CHCHCHC* + O* -> CCHCHC* + OH* on Ru (10-11) | harmonic transition-state theory on optB88-vdW//rev-vdW-DF2 (remark: the same calculation in rev-vdW-DF2 missed its lab check on barriers) | log10 of the forward rate constant in site⁻¹ s⁻¹ at 200 °C and unit coverages -1.2 | log10 of the forward rate constant in site⁻¹ s⁻¹ at 300 °C and unit coverages 1.3 | log10 of the forward rate constant in site⁻¹ s⁻¹ at 400 °C and unit coverages 3.1 | log10 k_b (s⁻¹ per site, unit coverages) at 300 °C 2.7
CCC(C)O* → CCO* + C2* on Mo(110) | harmonic transition-state theory on optB88-vdW//rev-vdW-DF2 (remark: the same calculation in rev-vdW-DF2 missed its lab check on barriers) | log10 of the forward rate coefficient in s⁻¹ at 200 °C 9.6 | log10 of the forward rate coefficient in s⁻¹ at 300 °C 10.4 | log10 of the forward rate coefficient in s⁻¹ at 400 °C 11.0 | log10 k_b (s⁻¹ per site, unit coverages) at 300 °C 2.0